Calculated properties

Q: What does LAK on r²SCAN geometries give for a Ga atom (bonded to 4 O; 3.55 Å from the defect) at an O vacancy (charge +2; the missing O was bonded to 1 In, 1 Ga and 2 Zn; nearest metals Ga at 1.9 Å, Zn at 2.3 Å, Zn at 2.3 Å, In at 2.8 Å and Zn at 3.4 Å) in amorphous oxide with a metal composition of In:Ga:Zn = 1:3:2 (remark: such values missed their lab check; a learned potential made the glass)?
A: The quadrupole coupling C_Q of ⁷¹Ga is -13.9 MHz.